Calculations on the Ti_Mg–Ga_Mg pair in periclase (magnesium oxide) (charge -1, spin 1, about C2v symmetry, nucleus: Mg with 6 O at 2.10 to 2.15 Å, 2.87 Å from the atom with the most spin, mean of 4 alike) with PBEsol on HSE06 geometries yield a ²⁵Mg NQCC of 2.69 MHz and a N↑ − N↓ in the atom's Voronoi cell of 0.020 electrons. Calculations on the Nb_Hf–Mg_Hf pair in monoclinic hafnium oxide (P21/c) (charge -2, spin 1/2, about C1 symmetry, nucleus: Mg with 6 O at 2.05 to 2.28 Å, part of the defect, 3.78 Å from the atom with the most spin) with PBEsol on HSE06 geometries yield a ²⁵Mg NQCC of -2.50 MHz and a N↑ − N↓ in the atom's Voronoi cell of 0.002 electrons.